## Pt3V (space group Pm-3m), +3% strain along the [001] axis, no transverse cell relaxation
r2SCAN results
net spin moment: 0.34 Bohr magnetons per atom
experiment: unstrained Pt3V (Cu3Au type, Pm-3m): saturation moment per atom 0.0253 μB (atomically ordered)